With LDA, we obtain for ZrSn2S6 in P-31m, trigonal (P-31m order with 33% unlike pairs) (remark: doubtful: it includes the strain energy of another functional's geometry) a formation energy from the elements of -0.87 eV per atom. Measurements on Na3AlF6 (cryolite, monoclinic, P21/c) find a formation enthalpy of -3297 kJ/mol, or -3.417 eV/atom (298 K). Calculations on trisodium hexafluoroaluminate (Na3AlF6) in I4/mmm, tetragonal with HSE06 yield a formation energy from the elements of -3.16 eV per atom.